First-principles data

When GeCO$_{4}$ (space group Cc) is calculated with GGA-PBE, the energy of formation is -1.2 eV/atom.

When Ge$_{2}$Sb$_{2}$SeTe$_{4}$ (space group Cm) is calculated with MACE-MPA-0 (machine-learned potential), the energy of formation is -0.1 eV/atom.